cubic TlPr3 (space group Pm-3m)
functional: DFT-r2SCAN
remark: 4f levels left out
total DOS at the Fermi energy calculated with SOC: 1.03 per eV per atom

monoclinic C14H12Cl4Sn (space group C2/c)
functional: r2SCAN+rVV10
hole effective mass along the b axis: 1.2 m_0
m_h* (∥ c): 11 m_0